Simulation summary

monoclinic Al7Ni2Nb2Ta (Cm, #8), +1.5% uniaxial deformation along [010] by r²SCAN → DOS within ~0.4 eV of EF 0.576 states/eV per atom, strain-induced change in total energy 2.481 meV per atom, uniaxial stress σ (positive in tension) 3.707 GPa
Pd8Zn3 (C2/m) by r²SCAN → DOS within ~0.4 eV of EF 0.721 states/eV per atom
orthorhombic Ni4VZr2Si4 (Imm2, #44) by SOGGA → DOS within ~0.4 eV of EF 0.607 states/eV per atom, spin polarization near the Fermi level 13.35 %, maximum local spin moment 0.769 μ_B
orthorhombic In3AlRh2Cu2Fe4Hf4 (Fmm2, #42), (001)-plane biaxial strain: -0.5% by HSE12s → DOS within ~0.4 eV of EF 0.248 states/eV per atom, spin polarization near the Fermi level 11.50 %, maximum local spin moment 2.899 μ_B
orthorhombic Ni2Ge3Si (Aem2, #39), pressurized to 1.5 GPa by r²SCAN → DOS within ~0.4 eV of EF 0.335 states/eV per atom
IrRhNi4Al6 (I4mm) by HSE06 → DOS within ~0.4 eV of EF 0.297 states/eV per atom
triclinic Cr3Mo3W6C7N5 (P1, #1) by HSE06 → DOS within ~0.4 eV of EF 0.258 states/eV per atom
tetragonal AuNi2Cu9 (P4/mmm, #123), lattice parameters set to Pd9Ni2Au values by PBEsol+SOC → DOS within ~0.4 eV of EF 0.724 states/eV per atom
rhombohedral CuMg7O8 (R-3m, #166), pressurized to 10 GPa by GGA-PBEsol → DOS within ~0.4 eV of EF 0.165 states/eV per atom, spin polarization near the Fermi level -93.39 %, maximum local spin moment 0.615 μ_B
orthorhombic NiFe2B (Pnma, #62), shear strain of +4.5% between the [001] and [100] directions by GGA-PBEsol → DOS within ~0.4 eV of EF 0.884 states/eV per atom, spin polarization near the Fermi level -14.09 %, maximum local spin moment 1.855 μ_B, strain-induced change in total energy 6.121 meV per atom, shearing stress (τ) 4.685 GPa
ZrPt3Se5Te3 (P3m1), +0.75% shear strain between [11-20] and [1-100] by HSE06 → DOS within ~0.4 eV of EF 0.211 states/eV per atom
monoclinic Bi2Sn3Se3Te3 (C2/m, #12) by OFR2 → DOS within ~0.4 eV of EF 0.299 states/eV per atom
Y6As2SbBi3 (C2/m), -4.5% uniaxial strain along [100] by AM05 → DOS within ~0.4 eV of EF 0.178 states/eV per atom
trigonal Cu3FeC6N6 (P-31m, #162) by mBEEF → DOS within ~0.4 eV of EF 0.306 states/eV per atom, spin polarization near the Fermi level -63.36 %, maximum local spin moment 0.253 μ_B
orthorhombic GaCo6Mn5 (Cmmm, #65) by SOGGA → DOS within ~0.4 eV of EF 0.738 states/eV per atom, spin polarization near the Fermi level 73.83 %, maximum local spin moment 2.772 μ_B
Ag12In3Au (Im-3m) by GGA-PBEsol → DOS within ~0.4 eV of EF 0.272 states/eV per atom
monoclinic Ti7C2N5 (C2/m, #12) by WC → DOS within ~0.4 eV of EF 0.380 states/eV per atom
monoclinic TaAl2C2 (C2/c, #15) by HSE06 → DOS within ~0.4 eV of EF 0.214 states/eV per atom
trigonal In3TeS2 (P-3m1, #164), lattice parameters set to Bi3TeS2 values by r²SCAN+D3(BJ) → DOS within ~0.4 eV of EF 0.282 states/eV per atom
monoclinic CuPdRh6 (C2/m, #12) by r²SCAN → DOS within ~0.4 eV of EF 1.290 states/eV per atom
tetragonal Ni4Nb2TaHfSi8 (I4mm, #107), NM calculation by HSE06 → DOS within ~0.4 eV of EF 0.458 states/eV per atom
Ir6SnGe (I-42m) by vdW-DF-C09 → DOS within ~0.4 eV of EF 0.722 states/eV per atom
orthorhombic Ni8Y2SiGe (Immm, #71), +2% (001) biaxial strain, out-of-plane dimension fixed by r²SCAN → DOS within ~0.4 eV of EF 0.647 states/eV per atom, strain-induced change in total energy 12.09 meV per atom, mean biaxial stress (tension positive) 6.832 GPa
tetragonal Pt2Cr (I4/mmm, #139) by GGA-PBEsol → DOS within ~0.4 eV of EF 0.723 states/eV per atom, maximum local spin moment 2.057 μ_B, local orbital moment on the most magnetic species 0.030 μ_B